| crystal | space group | theory | result |
|---|---|---|---|
| YMgNiZn | F-43m | r2SCAN | unscreened Drude ħω_p 3.59 eV; lowest bare plasma energy over all polarisations 3.53 eV; lowest bulk plasmon energy 12.95 eV; localized surface plasmon resonance quality factor −ε1/ε2 at 633 nm 0.69; total solar absorptance of an opaque surface 37 %; visible transmittance T_vis at a film thickness of 10 nm 47 % |
| ScPd6Al5 | Cmmm | r2SCAN | mean atomic volume 14.8 Å³ per atom |
| Pb2SeI2 | R-3m | r2SCAN+rVV10 | absolute value of eQV_zz/h at the iodine nucleus 81.7 MHz; highest I NQR frequency 24.5 MHz |
| Ru2ZnSi2 | P4/mbm | r2SCAN | resistivity × MFP, worst axis 13.5 ×10⁻¹⁶ Ω m² |
| Pd(NO3)2·2H2O | P2_1/c | r2SCAN+rVV10 | elastic tensor component C46 3.6 GPa |
| Y2Zr3Zn2 | R3m | r2SCAN | mean atomic volume 22.9 Å³ per atom |
| Na3RuO4 | C2/m | r2SCAN | hull distance 0.0 meV atom⁻¹; cohesion energy 4.21 eV atom⁻¹; ρ 4.17 g cm⁻³ |
| LaYIn6 | P4/mmm | r2SCAN | n(In 5s) per atom summed over filled states 1.1; occupied In 5s band centre relative to EF -5.28 eV; n(In 5p) per atom summed over filled states 1.9; occupied In 5p band centre relative to EF -2.79 eV |